Computed values

N at the (11-21)[1-100] symmetric tilt grain boundary of hcp Ru, one solute per 0.84 nm² of boundary area
functional: RPBE
remark: the same calculation in r2SCAN missed its lab check
minimum segregation energy over all sites, relative to an interstitial site in bulk Ru (negative if bound): -0.52 eV